Calculated properties

the gas-phase ligand exchange RuH2(O)F2 + SiH4 → RuH3(O)F + SiH3F / ωB97X-D3(BJ) (remark: a species has a lower, rearranged form) / bond length r(Ru–F) (reactant 1, reacting bond) 1.87 Å / Ru-F Mayer BO (reacting bond, reactant 1) 0.75 / Ru Hirshfeld charge (first reactant) 0.75 e
gas-phase conversion of RuF₅ to RuF₄I via protonolysis by HI with release of HF / ωB97X-D3(BJ) / bond length r(Ru–F) (reactant 1, reacting bond) 1.83 Å / Ru-F Mayer BO (reacting bond, reactant 1) 0.89 / Ru Hirshfeld charge (first reactant) 1.02 e / length of the hydrogen–iodine bond that reacts in the second reactant 1.61 Å / second-reactant Mayer bond order for the H–I bond that undergoes reaction 0.99
gas-phase protonolysis TS for RuF₅ + HBr → RuBrF₄ + HF, quartet path / ωB97X-D3(BJ) / breaking ruthenium–fluorine bond distance 1.96 Å / Ru-F Mayer bond order (breaking bond) 0.58 / breaking hydrogen–bromine bond distance 1.57 Å / H-Br Mayer bond order (breaking bond) 0.67 / Ru-Br distance (forming bond) 2.57 Å / forming-bond Ru-Br Mayer BO 0.70
gas-phase conversion of RuF₅ to Ru(CH₃O)F₄ via protonolysis by CH₃OH with release of HF / ωB97X-D3(BJ) / bond length r(Ru–F) (reactant 1, reacting bond) 1.83 Å / Ru-F Mayer BO (reacting bond, reactant 1) 0.89 / Ru Hirshfeld charge (first reactant) 1.02 e / length of the hydrogen–oxygen bond that reacts in the second reactant 0.96 Å / second-reactant Mayer bond order for the H–O bond that undergoes reaction 0.98